Calculated properties

compound, system, method, remark, result
"freestanding HfO2 membrane with (110) faces and 6 cation layers, derived from the tetragonal P42/nmc polymorph", "top and bottom surfaces each with 1 O swapped for as many NH per 26 Å², Miller indices of the 3.6 × 3.6 × 5.2 Å cell", r²SCAN+rVV10, "not checked against measurements; the film left that phase as it relaxed, and what it became depends on the search; the bare film was held to its symmetry", "energy change from the bare film (per O replaced by NH, taking up NH3 and giving off H2O, negative if favorable) -0.128 eV"
antipolar Pbca Hf0.5Zr0.5O2 (100) slab in vacuum (6 cation layers), "Miller indices referred to a 10.0 × 5.2 × 5.1 Å cell, alternating Hf and Zr planes, 1 NH3 adsorbed per 27 Å² cell on each surface", one-shot HSE06 on r²SCAN+rVV10 orbitals and geometries, not checked against measurements; the bare film is only metastable, "energy change from the bare film (per NH3 taken up, negative if favorable) -1.350 eV"